{"compound": "Mo2Mn4Al3C3", "space_group": "Cmcm", "method": "DFT (r2SCAN)", "incompressibility [GPa]": 104}
{"compound": "TiCu3Au2", "space_group": "P63/mmc", "method": "DFT (r2SCAN)", "remark": "the magnetic order is undecided", "maximum atomic magnetic moment μ_max [Bohr magnetons]": 0.53, "μ_0M_s [T]": 0.10, "Fermi-level spin polarization magnitude [%]": 25, "energy advantage of parallel spin alignment over the best alternative arrangement [meV per magnetic atom]": 2}
{"compound": "Mo9Ge", "space_group": "C2/m, No. 12", "method": "DFT (PBEsol)", "atomic volume [Å³ per atom]": 15.2}
{"compound": "Ga2TiS5", "space_group": "Cm, No. 8", "method": "r2SCAN+rVV10", "atomic volume [Å³ per atom]": 21.1}
{"compound": "Ti3Fe2Rh3Sn3", "space_group": "Imm2", "method": "DFT (r2SCAN)", "atomic volume [Å³ per atom]": 16.2}
{"compound": "AgAl2O4", "space_group": "Pnnm, No. 58", "method": "DFT (r2SCAN)", "atomic volume [Å³ per atom]": 14.2}
{"compound": "GaCrMoTe4", "space_group": "P4/nmm", "method": "r2SCAN+rVV10", "remark": "the magnetic order is undecided", "magnetization M [μB per atom]": 0.00}
{"compound": "Mg3O2", "space_group": "P-3m1", "method": "DFT (r2SCAN)", "magnetization M [μB per atom]": 0.00}